Simulation summary

## (11-20) trigonal Cd3Se2Te surface (space group P3m1), film thickness 6.6 Å
TPSS results
remark: doubtful: it includes the strain energy of another functional's geometry
surface energy γ: 0.23 J/m2

## (100) tetragonal RuMnLaSi2 surface (space group I-4m2), film thickness 4.1 Å
DFT (PBEsol) results
surface energy γ: 1.96 J/m2

## PtNiGeSi (space group P21/m), (010) surface, 7.1 Å film
r²SCAN+rVV10 results
surface energy γ: 1.85 J/m2

## (001) fcc Pd surface, film thickness 9.8 Å
DFT-LDA results
remark: doubtful: it includes the strain energy of another functional's geometry
surface energy γ: 2.18 J/m2
observed: Pd (fcc, Fm-3m): mean surface energy = 2.1 J/m²

## (10-10) hexagonal ZnTe surface (space group P6_422), film thickness 9.9 Å
DFT (PBE) results
remark: doubtful: it includes the strain energy of another functional's geometry
surface energy γ: 0.32 J/m2
observed: ZnTe (F-43m): surface energy = 0.56 J/m² ((110) face, fracture energy, fracture experiments)

## (0001) α-quartz SiO2 surface (space group P3_221), film thickness 9.1 Å
DFT (PBE) results
remark: doubtful: it includes the strain energy of another functional's geometry
surface energy γ: 2.27 J/m2
observed: SiO2 (quartz, P3121): mean surface energy = 0.78 J/m² (powder)

## (110) antifluorite K2O surface, film thickness 11.2 Å
MACE-MPA-0 (machine-learned potential) results
surface energy γ: 0.31 J/m2

## (100) tetragonal Al2NiTa surface (space group I-4m2), film thickness 5.7 Å
DFT-LDA results
remark: doubtful: it includes the strain energy of another functional's geometry
surface energy γ: 2.38 J/m2

## (001) orthorhombic Ni2Fe3 surface (space group Immm), film thickness 6.7 Å
DFT (PBE) results
surface energy γ: 2.19 J/m2

## (11-20) trigonal InAg surface (space group P3m1), film thickness 6.2 Å
DFT-LDA results
remark: doubtful: it includes the strain energy of another functional's geometry
surface energy γ: 0.65 J/m2

## (11-20) hexagonal CuCo surface (space group P-6m2), film thickness 4.9 Å
WC results
remark: doubtful: it includes the strain energy of another functional's geometry
surface energy γ: 2.61 J/m2

## (111) cubic Fe3Ge surface (space group Pm-3m), film thickness 6.2 Å
DFT (PBE) results
remark: doubtful: it includes the strain energy of another functional's geometry
surface energy γ: 1.48 J/m2